First-principles data

| Crystal | Space group | Theory | G_VRH [GPa] | VRH Young's modulus [GPa] | Single-crystal elastic constant C11 [GPa] | Single-crystal elastic constant C12 [GPa] | Single-crystal elastic constant C13 [GPa] | Single-crystal elastic constant C33 [GPa] |
|---|---|---|---|---|---|---|---|---|
| Ag8Ge | I4/mmm, no. 139 | PET-OMAD-S (machine-learned potential) | 30.82 | 84.30 | 157.2 | 67.85 | 93.66 | 130.3 |
| Ni5Au | P4/mmm, no. 123 | PET-OMat-S (machine-learned potential) | 63.05 | 170.0 | 279.5 | 131.8 | 167.1 | 201.4 |